First-principles data

LDA run on polar orthorhombic (Pca21) HfO2 with Gd on 6.25% of the cation sites and compensating vacancies on 1.56% of the O sites, (001)-oriented film, ε = 0% (biaxial), one Hf30Gd2O63 special quasirandom structure, monodomain, x1 along the long cell axis, x3 along P referenced to fluorite (remark: not checked against measurements) finished: piezoelectric coefficient e33 = -1.47 C/m², piezoelectric coefficient e31 = -1.07 C/m², piezoelectric coefficient e32 = -1.35 C/m², piezoelectric coefficient e15 = -0.12 C/m², piezoelectric coefficient e24 = 0.68 C/m²
ωB97M-V/C-PCM//B3LYP-D4 run on aqueous GeCl3-OGeH3 + F⁻ reaction (Ge–O cleavage, GeO2 cluster model), with 3 extra explicit water molecules and 1 M etchant, via an associative route (remark: this method missed its lab check; rough, as its top isn't a saddle) finished: maximum Gibbs energy rise from the reactants or any minimum to a later transition state at 25 °C = 49.2 kJ/mol, log₁₀(k_TST/s⁻¹) per bond (25 °C, [etchant] = 1 M) = 4.2
PBEsol on r2SCAN geometries run on Cu (Fm-3m), Rh on Cu's site at the intrinsic stacking fault on (111) (remark: not checked against measurements) finished: segregation energy at the site closest to the fault plane (negative = bound) = 0.021 eV, E_seg at the most stable site near the fault, negative for binding = -0.010 eV
r2SCAN ΔSCF run on diamond-cubic Ge (Fd-3m), substitutional sulfur dopant adjacent to a vacancy (SGe–VGe), at the measured lattice, charge -2, atom: Ge with 1 S at 2.41 Å and 3 Ge at 2.45 to 2.48 Å, 2.4 Å from the defect (remark: such values missed their lab check; one k-point can split like atoms by about 0.3 eV) finished: initial-state component of the germanium 2p XPS chemical shift, referenced to the defect-free host = 0.28 eV
r2SCAN on r2SCAN+rVV10 geometries run on a-HfO2 (6.7 OH/nm²), intact adsorbed AlMe3, adsorbate coverage of 0.84 per nm² (remark: one small patch, and a learned potential made the glass; a bond of the surface opens) finished: adsorption-induced vacuum level shift ΔE_vac (relative to the surface without adsorbate) = 0.56 eV
HSE06-D3(BJ)//r2SCAN+rVV10 run on OH-covered Cu2O(100) (5.6 bridging OH per nm²), a model for native Cu oxide, reaction O-H* + Ru(tmm)(CO)3 → O-Ru(CO)3(tmm·H)* (Ru(tmm)(CO)3 = tricarbonyl(trimethylenemethane)ruthenium) at a full inhibitor layer of 3-hexyne (bound by hexyne + H* → C6H11*; 2.8 per nm²), 1.43 nm² periodic slab model (remark: not checked against measurements) finished: ΔETS (vs. separated reactants) = 2.76 eV, ETS − EIS, with the adsorbed state as initial state (IS) = 3.25 eV, transition-state destabilization by the inhibitor (positive if raised), inhibited minus uninhibited surface at their respective best sites = 2.45 eV, ΔEr for forming the adsorbed products from the non-interacting reactants = 2.07 eV
r2SCAN+rVV10 with PBEsol's Born charges and ε∞ run on perovskite-phase BaTiO3 with Ca occupying 7 of the Ba sites in 8 formula units, one quasi-random cell, stress-free, space group Pm, pseudocubic axes a ≤ b ≤ c, single domain at 0 K and fixed strain (remark: this method missed its lab check; a very soft mode makes the permittivity uncertain along one axis; the cell is polar, so this may be a frozen ferroelectric's response) finished: average static permittivity ⟨εs⟩ = 121, static dielectric constant along a = 219, total (electronic + ionic) dielectric constant along b = 67.4, zero-frequency relative permittivity for E ∥ c = 77.5
PBEsol run on wurtzite ZnO doped with 16.7% Mg on the cation sites, (0001) layer under equibiaxial strain of +1%, one Zn40Mg8O48 special quasi-random cell, domain-wall-free polarity inversion through the h-BN-like layered structure (remark: the same calculation in r2SCAN+rVV10 missed its lab check; real films switch at far lower fields) finished: theoretical intrinsic coercivity from the steepest slope of the polarization-reversal path, forward = 20.7 MV/cm, Ec,int from the path's maximum slope, backward direction = 20.7 MV/cm
ωB97M-V/SMD//B3LYP-D4 run on HF2⁻-mediated Si–N bond scission in aqueous solution at a SiF-NH vertex of the Si4(NH)6 cage (silicon nitride cluster model, H on the other vertices), microsolvated by 3 extra waters, 1 mol/L etchant, associative route, not the most favorable path found (remark: this method missed its lab check; ωB97M-V's Si-N barriers are far below those from measured etch rates) finished: maximum Gibbs energy rise from the reactants or any minimum to a later transition state at 25 °C = 63.8 kJ/mol
r2SCAN run on Au (Fm-3m), isolated [111] wire in vacuum, 1.47 nm in diameter,, 69-atom repeat unit, axial transport at 300 K (remark: not checked against measurements; the k-mesh may miscount a channel) finished: Sharvin conductance = 12.1 G₀, ballistic conductance per unit cross-sectional area = 0.554 ×10¹⁵ S/m², per-area ballistic conductance ratio (G/A)/(G/A)_bulk = 0.656, bulk-normalized conductivity (CRTA, same τ as bulk) = 0.391
r2SCAN+rVV10 run on Be/O co-substituted wurtzite AlN (4.17% of cation sites Be, 4.17% of anion sites O), zero external stress, random alloy modelled by one Al46Be2N46O2 SQS, no domain walls (remark: this method missed its lab check) finished: d33 piezoelectric coefficient = 5.2 pm/V, d31 piezoelectric coefficient = -2.0 pm/V, d15 piezoelectric coefficient = -2.3 pm/V, film piezoelectric modulus d33,f under substrate clamping, along c = 4.04 pm/V
rev-vdW-DF2 run on decomposition of surface-bound CH3CHCH2 to surface-bound CH2CHCH2 and hydrogen adatom on Rh(211) (remark: this method missed its lab check) finished: reaction barrier measured from the adsorbed reactant = 0.17 eV, saddle-point energy with respect to the gaseous reactant = -1.51 eV